formula & symmetry & system & functional & quadrupole coupling eQVzz/h of ²⁵Mg [MHz] & net spin on the atom (in its Voronoi cell) [electrons] \\
\hline
magnesium oxide (MgO) & Fm$\bar{3}$m & platinum incorporated on the magnesium sublattice, charge -1, spin 1/2, about D4h symmetry, nucleus: Mg with 6 O at 1.99 to 2.12 Å, 4.23 Å from the atom with the most spin, mean of 4 alike & r²SCAN on HSE06 geometries & -4.76 & 0.007 \\